Calculated properties

| Compound | Symmetry | Method | Result | experiment |
|---|---|---|---|---|
| diindium trioxide (In2O3) | Fdd2 | r2SCAN | electron band mass 0.18 m0 | In2O3 (Ia-3): electron mass 0.3 m_e (crystalline) |
| PdSi | Pmmn | r2SCAN | density of states within about 0.4 eV of the Fermi energy 0.195 states/eV per atom | - |